When the recoil ejection of Cl from the surface of pristine Ge(100) in the p(2×2) buckled-dimer reconstruction after an uptake of 3.1 Cl atoms nm⁻² (4.041 eV Cl recoil perpendicular to and away from the surface, outermost site, 1 Cl–Ge surface bond, cell area 1.28 nm², 0 K, one run) is calculated with r²SCAN molecular dynamics, the greatest force pulling the Cl back is 2.30 eV/Å, the rise of the Cl at the greatest force is 0.58 Å, the angle of its flight from the normal (as the Cl comes clear) is 18 degrees, the kinetic energy of its lateral motion (as the Cl comes clear) is 0.05 eV, the kinetic energy of the slab (as the Cl comes clear) is 0.16 eV and the largest displacement in the slab (as the Cl comes clear) is 0.44 Å.